Within ωB97X-D3(BJ), gaseous Ge2⁺ (quartet, cation of: digermanium) is found to have a Hirshfeld (stockholder) charge of each Ge atom of 0.50 e and a Hirshfeld N$_α$ − N$_β$ for each Ge atom of 1.5. gaseous Ge2 (name: digermanium) was studied in ωB97X-D3(BJ), where its Hirshfeld (stockholder) charge of each Ge atom equals 0.00 e and its Hirshfeld N$_α$ − N$_β$ for each Ge atom equals 1. Within ωB97X-D3(BJ), gaseous Ge2⁻ (doublet, anion of: digermanium) is found to have a Hirshfeld (stockholder) charge of each Ge atom of -0.50 e and a Hirshfeld N$_α$ − N$_β$ for each Ge atom of 0.50.